Q: What does PET-OMat-S (machine-learned potential) give for SrBaBi [I4/mmm]?
A: The isotropic shear modulus μ (Hill approximation) is 15.88 GPa, the modulus of elasticity (Hill average) is 38.26 GPa, the stiffness matrix element C11 is 38.96 GPa, the stiffness matrix element C12 is 4.48 GPa, the stiffness matrix element C13 is 13.85 GPa and the stiffness matrix element C33 is 60.98 GPa.